{"compound": "tetragonal Co3 Ti2 Y1", "space_group": "P4/mmm", "system": "using the YHf₂Co₃ cell parameters", "method": "PBEsol+DMFT", "highest long-lived on-site d-electron moment in the paramagnetic (PM) phase [Bohr magnetons]": 0.457, "max. d-shell μ_inst [Bohr magnetons]": 1.624, "effective mass enhancement": 1.616}
{"compound": "orthorhombic Fe2 Mn1 Pb3", "space_group": "Cmmm", "method": "PBEsol+DMFT", "highest long-lived on-site d-electron moment in the paramagnetic (PM) phase [Bohr magnetons]": 3.412, "max. d-shell μ_inst [Bohr magnetons]": 3.559}
{"compound": "tetragonal Co4 Cu1 Rh1 Ti2", "space_group": "P4/mmm", "system": "at 10 GPa", "method": "PBEsol+DMFT", "highest long-lived on-site d-electron moment in the paramagnetic (PM) phase [Bohr magnetons]": 0.295, "max. d-shell μ_inst [Bohr magnetons]": 1.621, "effective mass enhancement": 1.494}
{"compound": "trigonal O1 Ti6", "space_group": "P3̄1c", "method": "PBEsol+DMFT", "highest long-lived on-site d-electron moment in the paramagnetic (PM) phase [Bohr magnetons]": 0.087, "max. d-shell μ_inst [Bohr magnetons]": 1.650, "effective mass enhancement": 1.242}
{"compound": "rhombohedral Cl6 Ga1 Ru1", "space_group": "R3̄", "system": "under biaxial strain of -3% in the (0001) plane", "method": "PBEsol+DMFT", "highest long-lived on-site d-electron moment in the paramagnetic (PM) phase [Bohr magnetons]": 0.888, "max. d-shell μ_inst [Bohr magnetons]": 1.459}
{"compound": "monoclinic Mg1 Mn2 S2 Se4 Zn3", "space_group": "Cm", "method": "PBEsol+DMFT", "highest long-lived on-site d-electron moment in the paramagnetic (PM) phase [Bohr magnetons]": 4.808, "max. d-shell μ_inst [Bohr magnetons]": 4.828}
{"compound": "MoSnS2Se2", "space_group": "C2/m", "method": "PBEsol+DMFT", "highest long-lived on-site d-electron moment in the paramagnetic (PM) phase [Bohr magnetons]": 0.397, "max. d-shell μ_inst [Bohr magnetons]": 1.876, "effective mass enhancement": 1.204}
{"compound": "tetragonal Co1 Mn1 Zn2", "space_group": "I4/mmm", "method": "PBEsol+DMFT", "highest long-lived on-site d-electron moment in the paramagnetic (PM) phase [Bohr magnetons]": 3.159, "max. d-shell μ_inst [Bohr magnetons]": 3.353}
{"compound": "Rh4Co5Ni", "space_group": "P-6m2", "system": "+1% uniaxial strain along [11-20]", "method": "PBEsol+DMFT", "highest long-lived on-site d-electron moment in the paramagnetic (PM) phase [Bohr magnetons]": 0.960, "max. d-shell μ_inst [Bohr magnetons]": 1.690, "effective mass enhancement": 2.187}
{"compound": "tetragonal Al3 Cu1 Mo2", "space_group": "P4/mmm", "system": "under biaxial strain of +1% in the (001) plane", "method": "PBEsol+DMFT", "highest long-lived on-site d-electron moment in the paramagnetic (PM) phase [Bohr magnetons]": 0.088, "max. d-shell μ_inst [Bohr magnetons]": 1.736, "effective mass enhancement": 1.067}
{"compound": "orthorhombic Fe1 In1 Mn1", "space_group": "Pnma", "method": "PBEsol+DMFT", "highest long-lived on-site d-electron moment in the paramagnetic (PM) phase [Bohr magnetons]": 3.230, "max. d-shell μ_inst [Bohr magnetons]": 3.446}
{"compound": "hexagonal V2 Zr1", "space_group": "P6/mmm", "method": "PBEsol+DMFT", "highest long-lived on-site d-electron moment in the paramagnetic (PM) phase [Bohr magnetons]": 0.453, "max. d-shell μ_inst [Bohr magnetons]": 2.001, "effective mass enhancement": 1.331}
{"compound": "tetragonal chromium(II) oxide", "space_group": "P4₂/mmc", "method": "PBEsol+DMFT", "highest long-lived on-site d-electron moment in the paramagnetic (PM) phase [Bohr magnetons]": 3.736, "max. d-shell μ_inst [Bohr magnetons]": 3.824}
{"compound": "trigonal Cs1 Fe1 Mn1 O6", "space_group": "P312", "method": "PBEsol+DMFT", "highest long-lived on-site d-electron moment in the paramagnetic (PM) phase [Bohr magnetons]": 2.367, "max. d-shell μ_inst [Bohr magnetons]": 2.784}
{"compound": "monoclinic Al6 Ti1", "space_group": "C2/m", "method": "PBEsol+DMFT", "highest long-lived on-site d-electron moment in the paramagnetic (PM) phase [Bohr magnetons]": 0.360, "max. d-shell μ_inst [Bohr magnetons]": 1.687, "effective mass enhancement": 1.153}
{"compound": "monoclinic iron oxybromide", "space_group": "P2/c", "method": "PBEsol+DMFT", "highest long-lived on-site d-electron moment in the paramagnetic (PM) phase [Bohr magnetons]": 4.733, "max. d-shell μ_inst [Bohr magnetons]": 4.757}
{"compound": "orthorhombic Ba2 Mn3 O5", "space_group": "Immm", "method": "PBEsol+DMFT", "highest long-lived on-site d-electron moment in the paramagnetic (PM) phase [Bohr magnetons]": 4.799, "max. d-shell μ_inst [Bohr magnetons]": 4.820}
{"compound": "cubic Cr1 Fe1 Ge1 Rh1", "space_group": "F4̄3m", "method": "PBEsol+DMFT", "highest long-lived on-site d-electron moment in the paramagnetic (PM) phase [Bohr magnetons]": 2.928, "max. d-shell μ_inst [Bohr magnetons]": 3.276}
{"compound": "Sc8Mn3SnN2", "space_group": "Amm2", "method": "PBEsol+DMFT", "highest long-lived on-site d-electron moment in the paramagnetic (PM) phase [Bohr magnetons]": 3.610, "max. d-shell μ_inst [Bohr magnetons]": 3.720}
{"compound": "trigonal Ba1 Bi1 O6 Rh1", "space_group": "P3̄1c", "method": "PBEsol+DMFT", "highest long-lived on-site d-electron moment in the paramagnetic (PM) phase [Bohr magnetons]": 1.268, "max. d-shell μ_inst [Bohr magnetons]": 1.829}
{"compound": "orthorhombic Mo1 Re1 Se4", "space_group": "Cmmm", "method": "PBEsol+DMFT", "highest long-lived on-site d-electron moment in the paramagnetic (PM) phase [Bohr magnetons]": 0.240, "max. d-shell μ_inst [Bohr magnetons]": 1.820, "effective mass enhancement": 1.088}
{"compound": "Mn2Fe5Ga", "space_group": "I4/mmm", "method": "PBEsol+DMFT", "highest long-lived on-site d-electron moment in the paramagnetic (PM) phase [Bohr magnetons]": 2.311, "max. d-shell μ_inst [Bohr magnetons]": 2.597}
{"compound": "tetragonal Bi8 Ni1 Rh2 Zn1", "space_group": "I4/mmm", "method": "PBEsol+DMFT", "highest long-lived on-site d-electron moment in the paramagnetic (PM) phase [Bohr magnetons]": 0.053, "max. d-shell μ_inst [Bohr magnetons]": 1.124, "effective mass enhancement": 1.076}
{"compound": "trigonal C2 In2 Mn1 Mo3", "space_group": "P3m1", "method": "PBEsol+DMFT", "highest long-lived on-site d-electron moment in the paramagnetic (PM) phase [Bohr magnetons]": 1.980, "max. d-shell μ_inst [Bohr magnetons]": 2.673}